Simulation summary

Calculations on a surface Si atom (bonded to Cl and 2 Si, and to O of the adsorbate; 1.9 Å below the adsorbate-free surface's top heavy atom; one of 2 alike) beside reacted N2O (split into N2 (with no bond to the surface) and O (on Si)) on chlorine-passivated Si(100)-2×1 surface with a single Cl on every dimer atom (coverage = 0.85/nm2) with r²SCAN on r²SCAN+rVV10 geometries (remark: other products may be lower) yield a Bader charge of Si (ground state) of 1.56 e and a Bader charge of Si (with the core hole, counting its charge) of 0.67 e.

With DFT-r2SCAN, we obtain for the point defect V_{Si} in α-quartz silica (charge -4, atom: Si with 5 O at 1.66 to 1.85 Å and 1 Si at 2.50 Å, 1.8 Å from the defect) a Bader charge of Si (ground state) of 3.21 e and a change in the Bader charge of Si (from the perfect crystal) of -0.02 e.